Simulation summary

S substituting for Si at the (011) twin boundary in MnP-type NiSi, 1.51 solute atoms per nm² / RPBE (remark: not checked against measurements) / minimum E_seg with respect to an equivalent bulk NiSi site (negative if bound): -0.18 eV